First-principles data

With r²SCAN, we obtain for CuScZrSe4 [Imma] (remark: may be too low, without LO-TO splitting) an upper limit of the phonon spectrum of 292 1/cm.